Calculated properties

monoclinic Mn$_2$HfMg$_3$N$_6$ (No. 12) | DFT (r2SCAN) (remark: not the ground state) | average distance d$_{avg}$ from Mn to the 6 nearest atoms 2.052 angstrom